Computed values

According to AMSET (on r²SCAN's bands), irarsite (IrAsS) [P2<sub>1</sub>3] has an electron mobility (μ<sub>e</sub>) of the cell's absorber of 190.2 cm² V⁻¹ s⁻¹ and a hole mobility in the cell of 173.4 cm² V⁻¹ s⁻¹.
At the r²SCAN level, the (101) surface of Ag2MgGeO4 [I-4] (remark: may be polar) shows a surface energy σ of 0.95 J/m².
According to derived from r²SCAN and from diffusion Monte Carlo on cohesion (with LDA's fixed nodes), ScAlO3 perovskite [Pnma] has a cohesive energy per unit volume from diffusion Monte Carlo of 0.722 eV/Å³.
At the r²SCAN level, LaRuSi3 [I4mm] shows a bulk modulus B of 120 GPa.
At the r²SCAN+rVV10 level, a (10-1)-oriented BaSrSiS<sub>4</sub> surface [P2<sub>1</sub>/m] shows a valence band maximum below the vacuum level of 4.71 eV.
According to HSE06, SrY<sub>2</sub>F<sub>8</sub> [C2/m] has a calculated lowest direct bandgap of 9.46 eV.
According to r²SCAN+U, Ra<sub>2</sub>CoSi<sub>2</sub>O<sub>7</sub> [C2/c] has a maximum magnetic moment on an individual atom of 2.53 Bohr magnetons, a saturation magnetization of 0.00 T and a ferromagnetic stabilization energy relative to the lowest competing magnetic order of -2 meV per magnetic atom.
At the r²SCAN level, Ca2(Se2O5)(SeO3) [P-1] shows a shear modulus of 23 GPa and a Young's modulus of elasticity of 59 GPa.